Calculated properties

| formula | symmetry | functional | result |
|---|---|---|---|
| UTlKCl6 | P-31c | r²SCAN+U | magnetization 0.073 T |
| Ni2CeSi2 | I4/mmm | r2SCAN meta-GGA | magnetization 0.077 T; spin polarization P at the Fermi energy 6 % |
| CuSeO4·5H2O | P-1 | r²SCAN+U+rVV10 | magnetization 0.064 T |
| Na5EuTaAs4 | Cc | r²SCAN+rVV10 | magnetization 0.29 T |
| Am4Cr3MgO12 | P-1 | r²SCAN+U | magnetization 1.33 T; spin polarization P at the Fermi energy 100 % |
| Co8MoZr3 | R3m | r2SCAN meta-GGA | magnetization 0.82 T; spin polarization P at the Fermi energy -7 % |
| FeVAs2 | Pmn21 | r2SCAN meta-GGA | magnetization 0.60 T; spin polarization P at the Fermi energy -53 % |
| PtPdCo | C2/m | r2SCAN meta-GGA | magnetization 0.78 T; spin polarization P at the Fermi energy -66 % |
| NpAc3K4Te8 | R-3m | r²SCAN+rVV10 | magnetization 0.073 T |
| C10H14MnO12 | C2/c | r²SCAN+U+rVV10 | magnetization 0.17 T |
| PaSc2Tl2S6 | C2/m | r²SCAN+rVV10 | magnetization 0.041 T |
| PtLa6As2Se3 | C2/m | r²SCAN+rVV10 | magnetization 0.025 T; spin polarization P at the Fermi energy 0.0 % |
| GaFeMn2O6 | P1 | r²SCAN+U | magnetization 0.34 T |
| GaCo8Fe4Si3 | R-3m | r2SCAN meta-GGA | magnetization 1.51 T; spin polarization P at the Fermi energy 100 % |
| RuCrO4 | Cmmm | r²SCAN+U | magnetization 0.034 T; spin polarization P at the Fermi energy 57 % |
| NbAmEuSrO6 | P-1 | r2SCAN meta-GGA | magnetization 1.04 T |